DFT results

Antisite phosphorus on the indium sublattice paired with substitutional beryllium on the indium site in indium(III) phosphide (net charge +1 e) was studied in r²SCAN (remark: such values missed their lab check, which had only other elements; one k-point can split like atoms by about 0.3 eV), where its P 2p E_B(defective) − E_B(pristine) in the initial-state picture for an atom 1.2 Å from the defect centre equals 0.98 eV, its P 2p E_B(defective) − E_B(pristine) in the initial-state picture for an atom 2.1 Å from the defect centre equals 3.34 eV, its phosphorus 2p initial-state chemical shift in binding energy, referenced to the perfect lattice and averaged over the 2 atoms in the lower-valued of 2 distinct sets lying 3.0 Å from the centre of the defect equals 0.00 eV, its initial-state ΔE_B(P 2p) w.r.t. perfect crystal (one atom at r = 3.0 Å from defect center, higher-valued of 2 site types at this r) equals 1.08 eV, its P 2p E_B(defective) − E_B(pristine) in the initial-state picture for an atom 3.1 Å from the defect centre equals 1.08 eV and its In 3d core-electron binding energy shift ΔCEBE referenced to defect-free bulk (initial-state model, mean of 2 atoms at a distance of 3.4 Å from the defect centre) equals 0.38 eV.